Simulation summary

Calculations on monoclinic Bi3In5S12(10-1) surface (space group C2/m) (S-terminated, with S and In beneath, from the bulk band edges) with r²SCAN yield an electron affinity (EA) of 4.49 eV. Calculations on MnNbS4 (space group P2/m) with r2SCAN+rVV10 yield a computed band gap energy Eg of the free-standing monolayer of 0.00 eV. With r2SCAN with HSE06 band edges, we obtain for Zr on Sc's site in YSc2N3 (space group P-3m1) (remark: Its formation energy is below zero at every Fermi level, so either the crystal takes up this defect in bulk, or a competing phase that would limit it isn't listed) a transition level ε(1+/0) measured from the VBM of 0.91 eV and a transition level ε(1+/0) measured down from the CBM of 0.00 eV. With r²SCAN, we obtain for orthorhombic Ba2Sn(100) surface (space group Pnma) (Ba-terminated, with Ba and 2 Sn beneath) an azimuthally averaged tensile surface stress of 0.9 N/m. With r2SCAN with HSE06 band edges, we obtain for As_Si in low-barium disilicate (defect formation energy minimized over growth conditions) a ΔEf(q = +1) with the Fermi energy at the VBM of -1.66 eV, a ΔEf(q = 0) with the Fermi energy at the VBM of 2.18 eV and a ΔEf(q = -1) with the Fermi energy at the VBM of 5.72 eV. Calculations on a disordered solid solution of MgxCr1−xS (x = 0.938) (space group Fm-3m) with r²SCAN yield a volume of 17.6 Å³ per atom. With r²SCAN, we obtain for an isolated Si solute atom in trigonal HfAl4C4 (space group P-3m1) (remark: it replaces Al) a dissolution energy at saturation of -0.75 eV and a volume change ΔV of -4.6 Å³ per solute atom. With HSE, we obtain for cesium silver antimony chloride double perovskite(111) surface (space group Fm-3m) (terminated by a half-occupied layer of Ag, with CsCl3 beneath, from the bulk band edges) an E_vac − E_VBM of 5.40 eV. With r2SCAN with HSE06 band edges, we obtain for V_Ge in monoclinic Mg2Ge3O8 (space group C2/m) (site at 0 0 0, multiplicity 2, Wyckoff letter a) a zero-phonon transition energy for electron capture by the q = -3 defect of 1.45 eV, an E_rel (e⁻ capture at q = -3) of 1.25 eV, a mean phonon energy Eph for capture of an electron by the -3 charge state of 60 meV, a lower-bound Huang-Rhys factor for capture of an electron by the defect with charge -3 of 20.7 and a classical electron capture barrier ΔEb (initial charge -3) of 0.01 eV. With r²SCAN, we obtain for the (110) face of monoclinic LaP2 (lanthanum diphosphide) (space group Cc) (terminated by a half-occupied layer of P, with 2 P beneath, from the bulk band edges) an E_vac − E_VBM of 4.84 eV. With r2SCAN+rVV10, we obtain for the (010) surface of AgZnGaSe3 (space group Cm) (ending in AgZnGaSe3 over AgZnGaSe3, from the bulk band edges) an electron affinity (EA) of 4.74 eV. Calculations on tetragonal LaCo4B4(130) surface (space group P42/n) (B-terminated, with CoB beneath) with r²SCAN yield a vertical relaxation of surface boron (negative towards the centre of the slab) of -0.34 angstrom. With r²SCAN, we obtain for beta-iron tetraphosphide(001) surface (P-terminated, with P and Fe beneath, from the bulk band edges) an E_vac − E_VBM of 5.86 eV. Calculations on Li_Ca in Ruddlesden-Popper Ca3Ti2O7 (site 8b, x/a = 0.19, y/b = 0.24, z/c = 0.08) with DD-RSH-CAM yield a transition level ε(1+/1−) measured from the VBM of 1.87 eV and a transition level ε(1+/1−) measured down from the CBM of 3.42 eV. Calculations on orthorhombic Mg2CdS3(132) surface (space group Fdd2) (Mg2CdS3-terminated, with Mg2CdS3 beneath) with r²SCAN yield an average surface formation energy of 0.61 J/m^2, a position of filled surface states above the valence band edge of 0.13 eV and a mean surface stress (fxx + fyy)/2 (tension positive) of 0.0 N/m. With r²SCAN, we obtain for monoclinic V4W4Mo3(311) surface (space group C2/m) (V4W4Mo3-terminated, with V4W4Mo3 beneath) a vertical relaxation of surface vanadium (negative towards the centre of the slab) of -0.10 angstrom, a vertical relaxation of surface molybdenum (negative towards the centre of the slab) of -0.05 angstrom and a vertical relaxation of surface tungsten (negative towards the centre of the slab) of -0.05 angstrom.